Computed values

LuAlSi2O7 (space group C2) / HISS+SOC (remark: doubtful: it includes the strain energy of another functional's geometry) / mixing energy relative to Lu2Si2O7 and Al2Si2O7 in the C2/m structure 3.585 meV/atom